Simulation summary

elpasolite Cs2NaLaBr6 (Fm-3m) by r²SCAN and r²SCAN+rVV10 (remark: has imaginary modes) => clamped-ion dielectric permittivity ε(∞) 2.92, refractive index n 1.71, birefringence 0.000, electronic zero-frequency reflectivity R(0) 0.068, electronic part of the polarisability (α_el) 35.1 Å³ per formula unit, maximum polar LO phonon wavenumber 221 1/cm
Ta2MoRh (Fm-3m) by PBEsol + spin-orbit coupling => temperature coefficient of resistance (TCR) at 300 K 0.35 % per K, resistivity ρ at T = 77 K 6.0 micro-ohm cm, 8 nm wire resistivity at 300 K along the best of three axes 45 micro-ohm cm, current-weighted electron mean free path at 300 K 2.9 nm, Drude relaxation time at 300 K 5.5 fs, electronic thermal conductivity LσT at 300 K (Wiedemann–Franz) 21 W/(m·K)
PdGeSeS2 (C2/m), temp. 600 K by r²SCAN+rVV10 => lattice thermal conductivity 5.6 W/(m·K), isotopically pure lattice thermal conductivity 5.7 W/(m·K), κ_ph with boundary scattering for 100 nm grains 4.2 W/(m·K), phonon thermal diffusivity 3.1 mm²/s, heat capacity at constant volume (C_v) 1.80 MJ/(m³ K), anharmonic phonon linewidth as a percentage of phonon frequency (weighted by heat capacity) 1.9
Ti2V(PO4)3 (R-3c) by r²SCAN+U (remark: has imaginary modes; may be too low, without LO-TO splitting) => phonon cut-off frequency ν_max 1075 1/cm
LaCuO3 (Ama2), temp. 600 K by r²SCAN => lattice thermal conductivity (κ_l) along [100] 6.2 W/(m·K), lattice thermal conductivity along the b axis 4.3 W/(m·K), lattice thermal conductivity along the c axis 3.8 W/(m·K)
Mo3Te2S4 (P3m1) by r²SCAN + spin-orbit coupling (remark: The undoped crystal's own electrons and holes change the coefficient by 10 μV/K or more up to 10²⁰ per cm³ at 300 K, up to 10²¹ at 600 K and up to 10²¹ at 900 K, and the second set's often at heavier doping and lower temperature too. Those values, of which some even have their sign reversed, hang on the overlap, and on giving electrons and holes the same relaxation time. r2SCAN can close a real gap. HSE06 gives these bands no gap) => 300 K conductivity-to-relaxation-time ratio (undoped) 14 ×10¹⁸ per Ω m s, 600 K conductivity-to-relaxation-time ratio (undoped) 18 ×10¹⁸ per Ω m s, 900 K conductivity-to-relaxation-time ratio (undoped) 21 ×10¹⁸ per Ω m s
CsEuAsS3 (P21/c) by r²SCAN+rVV10 (remark: without LO-TO splitting) => highest optical phonon frequency at Γ 376 1/cm
Sb2SeS2 (R-3m) by r²SCAN+rVV10 => average volume per atom 25 Å3/atom
Zr5ZnSb3 (P63/mcm) by r²SCAN => phonon cut-off frequency ν_max 260 1/cm, average phonon frequency 155 1/cm, Θ_D from the first moment of the phonon DOS 296 K, width of the largest phonon bandgap 0 1/cm, phonon zero-point energy E_ZP 28.7 meV atom⁻¹, c_v at 298 K 0.241 kJ/(kg K)
SrP (P-62m) by r²SCAN => Kurtz–Perry effective second-harmonic generation coefficient d_KP 2.38 pm/V, largest nonlinear optical coefficient d with fundamental and second harmonic polarised in the same direction 3.45 pm/V, Miller coefficient 0.013 pm/V
YTiPt6 (P4/mmm) by PBEsol + spin-orbit coupling => energy of the highest-frequency phonon mode 30 meV
SrGa2S4 (Cccm) by r²SCAN => averaged LO-phonon energy E_LO 33 meV